Computed values

SnPbGeSi3N8 (Pm) / HSE06@PBE / computed E_gap: 2.26 eV
InCoZr6Sb (#189) / MACE-MPA-0 (machine-learned potential) / average volume per atom: 21.3 Å³ per atom
(11-20)-oriented CuAl surface (#166), 8.2-Å-thick slab / PBEsol / near-Fermi-level density of states (DOS, window half-width ≈ 0.2 eV): 0.446 states/eV per atom
(11-20)-oriented ZnCd2Te3 surface (#156), 9.2-Å-thick slab / PBE / IP: 5.30 eV
sodium iron arsenide (#129) / WC (remark: doubtful) / near-Fermi-level density of states (DOS, window half-width ≈ 0.4 eV): 0.666 states/eV per atom
Al5GaSb6 (#6), neutral Sb vacancy (site 3 of 6), 24 atoms/cell / PBEsol (remark: doubtful) / M_tot per cell: 0.224 μ_B / maximum spin magnetic moment on a single atom: 0.015 μ_B
(0001)-oriented rhombohedral indium(III) oxide surface, 4.9-Å-thick slab / LDA / IP: 6.01 eV; vs lab value: In2O3 (Ia-3): ionisation energy 8.15 eV
Hf4ZrSe10 (C2/m) / r2SCAN (remark: doubtful: it includes the strain energy of another functional's geometry) / heat of formation: -1.56 eV/atom
(110)-oriented MoTi surface (#12), 6.9-Å-thick slab / LDA / vacuum work function: 3.97 eV
(110)-oriented L10 PtNi surface, 3.8-Å-thick slab / PBEsol / vacuum work function: 5.54 eV
Mo3S4Se2 (#8), two-dimensional structure, 1-layer slab / PET-OMAD-S+D3(BJ) (machine-learned potential) / heat of formation: -0.80 eV/atom
rhombohedral Sb2Se3 (R-3m), sheet, 1 layer / r²SCAN+rVV10 / electron affinity: 4.75 eV; vs lab value: Sb2Se3 (Pnma): electron affinity 4.15 eV
(100)-oriented Zr5CN4 surface (#12), 9.3-Å-thick slab / WC / near-Fermi-level density of states (DOS, window half-width ≈ 0.2 eV): 0.331 states/eV per atom
MgSnN2 (P3m1), (11-20) surface, 3.5 Å film / PBE / specific surface energy: 1.09 J/m²
MoTaTe4 (P-6m2) / LDA (remark: doubtful: the average over energy may be far from the value at the Fermi level itself, and can even change the other way) / near-Fermi-level density of states (DOS, window half-width ≈ 0.4 eV): 0.447 states/eV per atom
chromium(II,III) fluoride (#15), neutral Cu interstitial, 28 atoms/cell / PBEsol+U / M_tot per cell: 29 μ_B / maximum spin magnetic moment on a single atom: 3.788 μ_B
(110)-oriented niobium metal surface, 11.7-Å-thick slab / PBE / average nearest-neighbor distance: 2.796 Å / slab thickness between the outermost nuclei: 9.153 Å / minimum distance between any two atoms: 2.779 Å
Ga2Al6Te2Se3S3 (#156) / PET-OMat-S+D3(BJ) (machine-learned potential) / heat of formation: -0.58 eV/atom
B2 GaIr / HSEsol / computed E_gap: 0.00 eV
In5P4As (#160), S dopant on a P site (site 1 of 4), 1 out of 16 / PBEsol (remark: doubtful) / unit-cell edge length c: 51.25 Å
Ta2NbTi2C5 (#12), neutral C vacancy (next to 1 Nb, 2 Ta and 3 Ti), 30 atoms/cell / PBE / average outward breathing displacement of the defect's nearest neighbours: 0.106 Å / maximum atomic displacement in the host lattice: 0.116 Å
Ga3InSbP3 (#160) / MACE-MPA-0 (machine-learned potential) / bulk modulus: 66 GPa
AlGa2NAs2 (#119) / PBE / computed E_gap: 0.00 eV
Sn3S5Se (#146), two-dimensional structure, 1-layer slab / PBE+D3(BJ) / heat of formation: -0.42 eV/atom
(11-20)-oriented Ga3B2As4Sb surface (#160), 7.7-Å-thick slab / PBE / IP: 4.91 eV
(010)-oriented BiCdO2Br surface (#11), 8.4-Å-thick slab / HSE06 / electron affinity: 3.05 eV
Ni2Al3In3 (P2/m) / revTPSS (remark: doubtful: it includes the strain energy of another functional's geometry) / ΔE_mix vs. R-3m NiAl3 and R-3m NiIn3: 105.3 meV/atom
rock-salt CdS (Fm-3m), (110) surface, 13.3 Å film / PBE / vacuum work function: 4.95 eV; vs lab value: CdS (P63mc): work function 4.7 eV
MoNbTa2C3 (#6) / WC / near-Fermi-level density of states (DOS, window half-width ≈ 0.4 eV): 0.370 states/eV per atom
Cu2O (Pn-3m) / HSE06 / computed widest DOS gap near the Fermi level EF: 2.082 eV / computed ε(lowest unoccupied) − ε(highest occupied): 2.082 eV; vs lab value: band gap 2.2 eV (cuprite)
PdFeSi4 (#166) / PBEsol / cell length a: 3.772 Å / unit-cell edge length c: 20.70 Å / volumetric mass density: 5.366 g/cm3 / average nearest-neighbor distance: 2.313 Å / minimum distance between any two atoms: 2.248 Å
NbTa3Hf2C6 (#6), neutral Hf vacancy (site 2 of 2), 24 atoms/cell / vdW-DF2 / near-Fermi-level density of states (DOS, window half-width ≈ 0.4 eV): 0.267 states/eV per atom